First-principles data

cubic SrAu4In (#216) by r2SCAN -> reflectance (450 nm) 51 %, reflectance (550 nm) 64 %, reflectance (633 nm) 67 %, reflectance (650 nm) 68 %
tetragonal Zr3Rh (#123) by r2SCAN -> reflectance (450 nm) 53 %, reflectance (550 nm) 61 %, reflectance (633 nm) 65 %, reflectance (650 nm) 65 %